compound  system  functional  remark  Si 2p core-level shift with respect to the mean binding energy in the silicon interior [eV]  initial-state shift ΔEB of the Si 2p level relative to its mean in the interior of the silicon [eV]  final-state contribution to the Si 2p core-level shift relative to the mean line inside the silicon [eV]
nitrided SiO2 on Si(110)  Si atom (bonded to 4 O at 1.62 to 1.66 Å; 4.8 Å into the amorphous SiO2 from the interface) in a stack  PBEsol ΔSCF on HSE06 geometries  atoms' shifts narrowly missed their lab check; one small model of the interface; the frozen core made Si's shifts 12% too large in test molecules; includes this model's interface dipole  3.75  1.52  2.23